Calculated properties

According to r2SCAN+SOC, free carriers (electrons) in monoclinic Cu2 Ge1 O3 (#9) (remark: The undoped crystal's own electrons and holes change the coefficient by 10 μV/K or more up to 10¹⁸ per cm³ at 300 K, up to 10¹⁹ at 600 K and up to 10²⁰ at 900 K, and the second set's often at heavier doping and lower temperature too. Those values hang on the gap, and on giving electrons and holes the same relaxation time. r2SCAN usually makes a gap too narrow. HSE06 gives these bands a gap of 1.53 eV) has a thermoelectric power (TEP) at 600 K with doping of 1e+18 per cubic centimetre of -246 μV K⁻¹, a thermoelectric power (TEP) at 600 K with doping of 1e+19 per cubic centimetre of -260 μV K⁻¹, a thermoelectric power (TEP) at 600 K with doping of 1e+20 per cubic centimetre of -159 μV K⁻¹ and a thermoelectric power (TEP) at 600 K with doping of 1e+21 per cubic centimetre of -43 μV K⁻¹.
At the r2SCAN+SOC level, mobile holes (h⁺) in trigonal Ag2 Hf1 S6 Sc2 (#162) (remark: The undoped crystal's own electrons and holes change the coefficient by 10 μV/K or more up to 10¹⁸ per cm³ at 900 K, and the second set's often at heavier doping and lower temperature too. Those values hang on the gap, and on giving electrons and holes the same relaxation time. r2SCAN usually makes a gap too narrow. HSE06 gives these bands a gap of 1.82 eV) shows a thermoelectric power (TEP) at 600 K with doping of 1e+18 per cubic centimetre of 697 μV K⁻¹, a thermoelectric power (TEP) at 600 K with doping of 1e+19 per cubic centimetre of 499 μV K⁻¹, a thermoelectric power (TEP) at 600 K with doping of 1e+20 per cubic centimetre of 301 μV K⁻¹ and a thermoelectric power (TEP) at 600 K with doping of 1e+21 per cubic centimetre of 110 μV K⁻¹.
At the HSE06+SOC level, mobile holes (h⁺) in rhombohedral Ca2 S1 Se1 (#166) shows a thermoelectric power (TEP) at 600 K with doping of 1e+18 per cubic centimetre of 568 μV K⁻¹, a thermoelectric power (TEP) at 600 K with doping of 1e+19 per cubic centimetre of 373 μV K⁻¹, a thermoelectric power (TEP) at 600 K with doping of 1e+20 per cubic centimetre of 198 μV K⁻¹ and a thermoelectric power (TEP) at 600 K with doping of 1e+21 per cubic centimetre of 77 μV K⁻¹.
According to HSE06+SOC, mobile holes (h⁺) in rhombohedral Ba1 O11 P2 Ta2 (#166) has a thermoelectric power (TEP) at 600 K with doping of 1e+18 per cubic centimetre of 795 μV K⁻¹, a thermoelectric power (TEP) at 600 K with doping of 1e+19 per cubic centimetre of 597 μV K⁻¹, a thermoelectric power (TEP) at 600 K with doping of 1e+20 per cubic centimetre of 398 μV K⁻¹ and a thermoelectric power (TEP) at 600 K with doping of 1e+21 per cubic centimetre of 198 μV K⁻¹.